Simulation summary

Within DFT (LDA), rhombohedral MgS (R3m, #160) is found to have an E − E(P63mc) of -1.44 meV atom⁻¹.
2H-SiC (P63mc) (started as wurtzite) was studied in DFT (r2SCAN), where its E − E(P63mc) equals 3.96 meV atom⁻¹.
tetragonal AgI was studied in DFT (r2SCAN) (remark: doubtful: it includes the strain energy of another functional's geometry), where its E − E(P63mc) equals 9.75 meV atom⁻¹.
zincblende ZnS (F4̄3m, #216) was studied in DFT (PBEsol), where its E − E(P63mc) equals -0.67 meV atom⁻¹.
NaCl-type GaTe was studied in MACE-MPA-0 (machine-learned potential) (remark: doubtful: it includes the strain energy of another functional's geometry), where its E − E(P63mc) equals 143.6 meV atom⁻¹.
WN (P63mc) (started as wurtzite) was studied in PET-OMAD-S (machine-learned potential), where its E − E(P63mc) equals 146.0 meV atom⁻¹.
tetragonal SnS₂ (I4̄2d, #122) was studied in PET-MAD-S 1.6+D3(BJ) (machine-learned potential), where its E − E(P63mc) equals 103.4 meV atom⁻¹.
Within PET-OMat-S (machine-learned potential), B1-MoN is found to have an E − E(P63mc) of 369.8 meV atom⁻¹.
Within MACE-MPA-0 (machine-learned potential), trigonal SnC (P3m1, #156) is found to have an E − E(P63mc) of -0.29 meV atom⁻¹.
zinc-blende CdS (F-43m) was studied in PET-MAD-S 1.6 (machine-learned potential), where its E − E(P63mc) equals 2.74 meV atom⁻¹.
Within GFN1-xTB (tight binding), GaN (wurtzite input cell) is found to have an E − E(P63mc) of -209.0 meV atom⁻¹.
2H-BaMnO₃ (P6₃/mmc, #194) was studied in MACE-MPA-0+D3(BJ) (machine-learned potential), where its E − E(P63mc) equals 0.41 meV atom⁻¹.
3R-CaGe₂ was studied in DFT (LDA) (remark: doubtful: it includes the strain energy of another functional's geometry), where its E − E(P63mc) equals 2.65 meV atom⁻¹.
Within PET-OMat-S (machine-learned potential), hexagonal HfC (P6̄m2, #187) is found to have an E − E(P63mc) of 234.2 meV atom⁻¹.